First-principles data

Crystal & System & Method & Remark & Thickness between the outermost atomic planes [Å] & Height of the middle anion above the metals' mean [Å] & out-of-plane 2D polarization (positive upward) [pC/m] & V(top vacuum) − V(bottom vacuum) [V] \\
\hline
an α-In2Se3-type monolayer of GaInTe3 (Te-Ga-Te-In-Te from the bottom) & relaxed from a polar start, fourfold metal below and sixfold above & r²SCAN+rVV10 & not checked against measurements & 7.06 & 0.356 & -8.94 & -1.010 \\